Computed values

crystal; symmetry; method; mean plasma frequency [eV]
tetragonal Al2Tc; I4/mmm, #139; r2SCAN, from the Fermi surface; 3.65
HfNi4Cu; F-43m; r2SCAN, from the Fermi surface; 3.94
orthorhombic Co2HfSi2; Pbcm, #57; r2SCAN, from the Fermi surface; 2.77
Ta2IrAl3; P4/mmm; r2SCAN, from the Fermi surface; 4.40
Zr16N17; P-3m1; r2SCAN, from the Fermi surface; 4.60
hexagonal Ir3Ru3V; P63/m, #176; r2SCAN, from the Fermi surface; 4.33
rhombohedral Ni4W2Ta3; R-3m, #166; r2SCAN, from the Fermi surface; 2.17
orthorhombic CoFeTa; Imma, #74; r2SCAN, from the Fermi surface; 3.69
trigonal GaCo3Fe2; P-3m1, #164; r2SCAN, from the Fermi surface; 5.38
LaNi2Al3; P6/mmm; r2SCAN, from the Fermi surface; 4.85
tetragonal Cu3NiReTi3; P4mm, #99; r2SCAN, from the Fermi surface; 3.13
trigonal Al2Ru2CoTi; P3m1, #156; r2SCAN, from the Fermi surface; 2.92
tetragonal Ru2LuSi2; I4/mmm, #139; r2SCAN, from the Fermi surface; 4.72
AcAl2; Fd-3m; r2SCAN, from the Fermi surface; 4.10